{"compound": "a Ge vacancy near the interface of SiO2 on Si0.75Ge0.25(110) strained to Si", "system": "2.9 Å into the Si0.75Ge0.25 from interface 1, at a site bonded to 1 Ge + 3 Si", "method": "HSE06", "remark": "one site in one model; the defect moves or rebonds away from this site; this method missed its lab check", "a_iso (73Ge, atom with the most spin, q = -3) [MHz]": -285.3}